{"formula": "Mo(110) with one threefold-site O atom per two top-layer Mo atoms (2×1 periodicity)", "case": "surface Mo atom (bonded to H, O and 10 Mo, and to S of the adsorbate; 1.1 Å below the adsorbate-free surface's top heavy atom) beside reacted EtSH (split into C2H5S (on Mo) and H (on Mo)), adsorbed at a surface density of 0.89 × 10¹⁴ per cm²", "xc": "r2SCAN on r2SCAN+rVV10 geometries", "remark": "other products may be lower", "Q_Bader of Mo (ground state) [e]": 0.66, "Bader charge of Mo with the core hole (hole charge included) [e]": 0.19}